{"compound": "NaBrF6", "space_group": "R-3", "method": "SevenNet-l3i5 (machine-learned potential)", "cell volume per atom [Å3/atom]": 14.1}
{"compound": "CO2", "space_group": "P6422", "method": "GW (G₀W₀@PBE)", "calculated energy band gap [eV]": 9.47}
{"compound": "MnNiGa2", "space_group": "Fm-3m", "method": "rSCAN", "remark": "doubtful", "DOS near EF (about ±0.2 eV) [states/eV per atom]": 0.464}
{"compound": "ordered AlAs0.875Sb0.125", "space_group": "Pm", "system": "-1% (001) biaxial strain", "method": "PBEsol", "remark": "doubtful", "static dielectric constant ε0": 11.8}
{"compound": "GeSi2O6", "space_group": "C222", "system": "+3.6% (100) biaxial strain", "method": "PBEsol", "remark": "doubtful", "mh* (harmonic average over directions) [m₀]": 2.598}
{"compound": "PbSn", "space_group": "R-3m", "system": "+1.5% biaxial strain in the (10-10) plane", "method": "PBEsol", "cell volume per atom [Å3/atom]": 28.5}
{"compound": "SiGeC4As8", "space_group": "P-43m", "method": "PBE", "calculated energy band gap [eV]": 0.00}
{"compound": "intermetallic Ag5CuSn2", "space_group": "Pm", "system": "under uniaxial strain of +2% in the [010] direction", "method": "PBE", "DOS near EF (about ±0.4 eV) [states/eV per atom]": 0.270}
{"compound": "Mg2PbSn2S5 (magnesium lead tin sulfide)", "space_group": "I4/mmm", "method": "PBE", "unit-cell parameter a [Å]": 4.055, "unit cell dimension c [Å]": 28.02, "ρ [g/cm3]": 4.709, "average nearest-neighbor distance [Å]": 2.639}
{"compound": "Nb2InC (niobium indium carbide)", "space_group": "P63/mmc", "system": "using the Hf2InC cell parameters", "method": "PBEsol", "average nearest-neighbor distance [Å]": 2.458, "mean distance d_avg of the 3 nearest atoms from the Nb site [Å]": 2.224}
{"compound": "C2Si", "space_group": "P3m1", "system": "-3.6% biaxial strain in the (0001) plane, other dimensions held", "method": "non-SCC DFTB (tight binding)", "lowest ω_opt(Γ) (< 0 if imaginary) [cm^-1]": 255.0}
{"compound": "Fe4SeTe3", "space_group": "P4mm", "method": "PBE+D3(BJ)", "unit-cell parameter a [Å]": 3.582, "unit cell dimension c [Å]": 12.23, "ρ [g/cm3]": 7.251, "average nearest-neighbor distance [Å]": 2.495}
{"compound": "cubic LaAlO3", "space_group": "Pm-3m", "method": "PBE+D4", "remark": "doubtful", "mh* (harmonic average over directions) [m₀]": 0.905}
{"compound": "RuCoNiSi6 (ruthenium cobalt nickel silicide)", "space_group": "I4mm", "system": "pressurized to 6 GPa", "method": "WC", "calculated energy band gap [eV]": 0.00}
{"compound": "AlCl3", "system": "sheet", "method": "r2SCAN", "unit-cell parameter a [Å]": 5.945, "average nearest-neighbor distance [Å]": 2.323, "thickness between the outermost atoms [Å]": 2.651, "shortest Cl–neighbor distance in the first coordination shell [Å]": 2.323, "longest center-to-vertex distance in the Cl coordination polyhedron [Å]": 2.323}
{"compound": "W3NbSe6Te2", "space_group": "P3m1", "method": "PBE+D3(BJ)", "ρ [g/cm3]": 8.954, "average nearest-neighbor distance [Å]": 2.584, "unit-cell parameter a [Å]": 3.369, "unit cell dimension c [Å]": 25.91, "mean distance d_avg of the 6 nearest atoms from the Nb site [Å]": 2.583}